Rb4GaBr5 [I4, tetragonal], using the K4GaBr5 cell parameters / HSE06 (remark: without LO-TO splitting) / highest zone-center phonon 120 cm-1
LuSb2O4Cl [P4/mmm, tetragonal] / HSE06 / calculated smallest direct gap 2.419 eV
Hg2Zn2SeTe3 [P-4m2, tetragonal] / MACE-MPA-0 (machine-learned potential) (remark: without LO-TO splitting) / highest zone-center phonon 180 cm-1
LaLiBi2 [P4/nmm, tetragonal] / PET-OMat-S (machine-learned potential) / lowest optical phonon at the zone centre (negative if imaginary) 45.74 cm⁻¹